{"formula": "bare (110) face of tungsten", "case": "reaction MoCl5 → MoCl4* + Cl* at a full inhibitor layer of C6H6 (bound by C6H6 → C6H5* + ½ H2; 2.7 per nm²), 1.48 nm² cell, gas at 10 Pa", "xc": "transition-state theory on rev-vdW-DF2//r2SCAN+rVV10", "remark": "not checked against measurements; each molecule is taken to wait as the bound ion; from a constrained structure, not a true saddle; the adsorbed precursor is ionized, so this holds only at about one per cell; the inhibitors move aside, over an unknown barrier; the product can fall back, so it assumes a further step that takes 1 s; the rate leaves out the wait in a deeper state, so may be far too fast; the top may be a constrained point on the way into the layer; the top may be too high; with estimated vibrations", "log10 of the net rate per site in s⁻¹ at 250 °C, ignoring competing reactions": -1.2, "log10 of the net rate per site in s⁻¹ at 400 °C, ignoring competing reactions": -1.2}